{"compound": "Ge-I", "system": "pair made of substitutional sulfur and an interstitial fluorine atom, at the measured lattice, charge -1, atom: S with 2 Ge at 2.28 Å and 1 F at 2.78 Å, part of the defect", "method": "HSE06 ΔSCF on r2SCAN geometries", "remark": "such values missed their lab check, which had only other elements; one k-point can split like atoms by about 0.3 eV", "ΔEB(S 2p) relative to S_Ge (q = 0) [eV]": -1.02}
{"compound": "m-HfO₂", "system": "pair made of indium at the hafnium position and sulfur at the oxygen position, charge +3, on the O site with 4 Hf at 2.14 to 2.25 Å, atom: S with 2 O at 1.60 to 1.62 Å, 1 In at 2.59 Å and 3 Hf at 2.67 to 3.28 Å, part of the defect", "method": "r2SCAN ΔSCF", "remark": "such values missed their lab check, which had only other elements", "ΔEB(S 2p) relative to S_O (q = 0) [eV]": 5.94, "initial-state S 2p binding-energy shift with respect to the S_O defect with charge 0 [eV]": 5.68, "final-state component of the S 2p CLS (vs. S_O with q = 0) [eV]": 0.26}
{"compound": "zincblende ZnS", "system": "sulfur on the zinc site, charge 0, atom: S with 3 Zn at 2.25 Å, 3.2 Å from the defect", "method": "HSE06 ΔSCF on r2SCAN geometries", "remark": "such values missed their lab check, which had only other elements", "S 2p binding energy shift with respect to the pristine bulk [eV]": -0.99}
{"compound": "4H-SiC", "system": "pair made of sulfur at the carbon position and silicon on the carbon site, 4H polytype, charge +2, on the C site with 4 Si at 1.89 Å, atom: S with 4 Si at 2.16 to 2.21 Å, part of the defect", "method": "PBEsol ΔSCF on r2SCAN geometries", "remark": "such values missed their lab check, which had only other elements", "ΔEB(S 2p) relative to S_C (q = +2) [eV]": -0.08}
{"compound": "2H-MoS2", "space_group": "P63/mmc", "system": "Nb on Mo's site next to interstitial H, 2H polytype, at the measured lattice, charge 0, atom: S with 1 H at 1.36 Å, 2 Mo at 2.38 Å and 1 Nb at 2.42 Å, 1.4 Å from the defect", "method": "PBEsol ΔSCF on r2SCAN geometries", "remark": "such values missed their lab check, which had only other elements", "S 2p binding energy shift with respect to the pristine bulk [eV]": 1.40}
{"compound": "cubic BN", "system": "pair made of sulfur at the nitrogen position and silicon at the boron position, charge 0, atom: S with 3 B at 1.78 to 1.79 Å and 1 Si at 2.12 Å, part of the defect", "method": "r2SCAN ΔSCF", "remark": "such values missed their lab check, which had only other elements", "ΔEB(S 2p) relative to S_N (q = +1) [eV]": -1.26, "initial-state S 2p binding-energy shift with respect to the S_N defect with charge +1 [eV]": -1.23, "final-state component of the S 2p CLS (vs. S_N with q = +1) [eV]": -0.03}
{"compound": "a-SiO₂-coated MoS₂ monolayer", "system": "S atom (bonded to 3 Mo at 2.36 to 2.37 Å; 0.7 Å from the defect's centre; 1.7 Å into the monolayer MoS2 from the interface) at an S vacancy (charge -1; spin moment 1 μB; 1.5 Å into the monolayer MoS2 from the interface) in a stack", "method": "HSE06 ΔSCF on HSE06+D3(BJ) geometries", "remark": "atoms' shifts narrowly missed their lab check; one small model of the interface; the mean of any spin-split line; includes a wider rearrangement of the stack; atoms move off their sites", "S 2p binding energy shift with respect to the same atom without the defect [eV]": -0.40}